| Compound | Space group | Case | Method | Remark | Result |
|---|---|---|---|---|---|
| Co2 In1 Ta1 (1 1 0) surface | Fm3̄m, #225 | 4.3 Å thin film | PBEsol | - | vacuum work function 4.43 eV |
| In1 La4 Mg1 Pt4 | P4/m, #83 | - | LDA | - | isotropic aggregate VS 1.754 km s⁻¹; Debye temperature (elastic) 205.4 K |
| Mo1 Nb1 W4 (112̄0) surface | P3m1, #156 | 4.5 Å thin film | r2SCAN+SOC | doubtful: it includes the strain energy of another functional's geometry | E_surf 3.19 J/m2 |
| SnGe13 | P1 | neutral Ge vacancy (site 2 of 13), 28-atom cell | PBEsol | - | D(E) averaged from about 0.4 eV below to about 0.4 eV above EF 0.229 states/eV per atom |
| Pd2 Y3 | R3̄, #148 | zirconium replacing yttrium (ZrY) (10-fold site), substituted fraction x = 1/18 | HSE06 | - | substitutional energy 0.76 eV |
| Cu2 Ir3 (101̄1) surface | R3̄m, #166 | 9.2 Å thin film | BLYP | - | D(E) averaged from about 0.2 eV below to about 0.2 eV above EF 1.163 states/eV per atom |
| Al1 La1 O5 Si1 | C2/c, #15 | - | HSE06 | - | calculated density 4.977 g cm⁻³; average nearest-neighbour interatomic distance 1.759 Å; unit-cell parameter a 6.598 Å; lattice constant b 8.774 Å; lattice parameter c 6.759 Å; lattice angle β of the conventional cell 110.9 deg |
| Ca1 H1 P1 Zn1 | P6₃mc, #186 | - | PET-OMAD-S (machine-learned potential) | - | cell volume per atom 16.2 Å^3/atom |
| NbCrN | P4/nmm | Co substituting for Cr, 1 in 8 | HSE06 | doubtful | total spin moment per cell 4.511 Bohr magnetons; maximum site-projected spin moment 2.591 Bohr magnetons |
| Hf1 Si1 W1 | Pnma, #62 | - | AM05 | - | D(E) averaged from about 0.4 eV below to about 0.4 eV above EF 0.399 states/eV per atom |
| Ga2 La5 Sn1 | I4/mcm, #140 | neutral gallium antisite on the lanthanum site (GaLa) (6-fold site), 32-atom cell, μi = μi(pure element) | HSE06 | doubtful: it includes the strain energy of another functional's geometry | ΔEf 0.12 eV |
| Ti1 Y8 (1 0 0) surface | I4/mmm, #139 | 10.4 Å thin film | PBEsol | - | vacuum work function 3.02 eV |
| Cd1 Ga1 N1 O2 Zn1 | P2₁, #4 | - | HSE06 | - | cell volume per atom 13.1 Å^3/atom |
| TiV5Sb2 | P-4m2 | neutral Ti-on-V antisite (site 1 of 2), 32-atom cell | r²SCAN | - | D(E) averaged from about 0.4 eV below to about 0.4 eV above EF 1.015 states/eV per atom |
| WMoS2Te2 | P-3m1 | neutral S-on-W antisite, 48-atom cell, from the pure elements | rVV10 | - | ΔEf 4.90 eV |
| tetragonal lanthanum vanadate | - | lithium replacing vanadium (Li(V)), substituted fraction x = 1/6 | r²SCAN | - | total spin moment per cell 4 Bohr magnetons; maximum site-projected spin moment 0.807 Bohr magnetons |